DFT results

Compound, Symmetry, System, Functional, Remark, Result
In4N2PSb, P3m1, ε_biax = -2% in the (0001) plane, GAM, -, frequency of the lowest Γ-point optical mode (negative values denote imaginary frequencies) 31.90 cm^-1
TlCdPSe, R3m, -, PBEsol, -, frequency of the lowest Γ-point optical mode (negative values denote imaginary frequencies) 33.79 cm^-1
TaLaO4, I41/amd, -, r2SCAN, -, frequency of the lowest Γ-point optical mode (negative values denote imaginary frequencies) 80.59 cm^-1
Zn3Ga3Te2SeI3, P31m, -, r2SCAN+D3(BJ), -, frequency of the lowest Γ-point optical mode (negative values denote imaginary frequencies) 44.39 cm^-1
GaAuHf4N2, P-6m2, -, PBEsol, -, frequency of the lowest Γ-point optical mode (negative values denote imaginary frequencies) 52.01 cm^-1; ab-plane electron-phonon resistivity at 300 K 22.86 uOhm cm; phonon resistivity ρph parallel to c at T = 300 K 72.53 uOhm cm; total EPC strength λ 0.355; mean free path of electrons at 300 K 7.081 nm
Cu4Ag2Pt, I4/mmm, -, EAM (force field), doubtful: it relaxed to a cell whose proportions differ from the given one's by over 8%, frequency of the lowest Γ-point optical mode (negative values denote imaginary frequencies) -71.76 cm^-1
Mg2AuBaSi, I4mm, -, PET-OMat-S (machine-learned potential), -, frequency of the lowest Γ-point optical mode (negative values denote imaginary frequencies) 79.56 cm^-1
Mn2CaP2, P-3m1, "ε = +1.5% along [0001], all other strain components zero", PBEsol, -, frequency of the lowest Γ-point optical mode (negative values denote imaginary frequencies) 153.4 cm^-1
YBS3, C2/m, "+2.25% biaxial strain in the (001) plane, other dimensions held", HSE06, -, frequency of the lowest Γ-point optical mode (negative values denote imaginary frequencies) 98.06 cm^-1
TlRb2SbO4, Imm2, with the lattice vectors of Rb2TlPO4, r2SCAN+D3(BJ)-ATM, -, frequency of the lowest Γ-point optical mode (negative values denote imaginary frequencies) 25.11 cm^-1; ⟨ε∞⟩ 3.732; mean long-wavelength refractive index 1.932
InAgAuCu, I-4m2, with the lattice vectors of PdAuAgIn, PBEsol, -, frequency of the lowest Γ-point optical mode (negative values denote imaginary frequencies) 90.46 cm^-1
InNi3, Pm-3m, uniaxially strained by -1% along [110], PBEsol, -, frequency of the lowest Γ-point optical mode (negative values denote imaginary frequencies) 132.5 cm^-1
CdSr2Sb2, Cmc21, -, PET-MAD-S 1.6 (machine-learned potential), -, frequency of the lowest Γ-point optical mode (negative values denote imaginary frequencies) 50.21 cm^-1
CoPtNiSi3, R3m, -, PET-OMat-S (machine-learned potential), -, frequency of the lowest Γ-point optical mode (negative values denote imaginary frequencies) 90.78 cm^-1
Zr2Si, I4/mcm, -, HISS, -, frequency of the lowest Γ-point optical mode (negative values denote imaginary frequencies) 154.7 cm^-1
Si3GeSn2, P3m1, -, r2SCAN, -, frequency of the lowest Γ-point optical mode (negative values denote imaginary frequencies) 54.13 cm^-1